At the rev-vdW-DF2 level, atomic oxygen adsorbed on the Ni–Si-terminated (010) surface of NiSi (axes b < a < c, the most weakly bound atom of an adsorbed layer of 10.4 O atoms/nm² (6 per cell), with the others left on the surface, most stable site) shows a wavenumber ν̃ of the lowest of three localised oxygen vibrations in a static lattice of 221 cm⁻¹, an O local vibrational mode (LVM) frequency, middle of three, host frozen of 555 cm⁻¹ and an O vibrational frequency (highest of three modes, frozen lattice) of 761 cm⁻¹.

According to rev-vdW-DF2, O absorbed interstitially just under the (10-11) surface of Ru (1.5 O nm⁻², minimum-energy subsurface site no deeper than 2.15 Å) has a wavenumber ν̃ of the lowest of three localised oxygen vibrations in a static lattice of 453 cm⁻¹, an O local vibrational mode (LVM) frequency, middle of three, host frozen of 534 cm⁻¹ and an O vibrational frequency (highest of three modes, frozen lattice) of 642 cm⁻¹.

According to r2SCAN meta-GGA, an extra O atom in amorphous Ti38B25N37 (in one cell, at the most stable site, with nearby atoms Ti 1.93, Ti 2.04, Ti 2.08 Å away) (remark: a most stable site has a host atom moved to another place, and a lower one may have been missed; a learned potential made the glass) has a wavenumber of the lowest of three localised oxygen modes in a rigid host of 346 cm⁻¹, a vibrational wavenumber of O in the frozen host (intermediate of three modes) of 355 cm⁻¹ and an O vibrational frequency (frozen host, highest of three modes) of 432 cm⁻¹.

According to rev-vdW-DF2, interstitial O in the subsurface of Co/Si-terminated CoSi2(110) (1.2 O nm⁻², minimum-energy subsurface site no deeper than 2.15 Å) has a wavenumber ν̃ of the lowest of three localised oxygen vibrations in a static lattice of 194 cm⁻¹, an O local vibrational mode (LVM) frequency, middle of three, host frozen of 456 cm⁻¹ and an O vibrational frequency (highest of three modes, frozen lattice) of 741 cm⁻¹.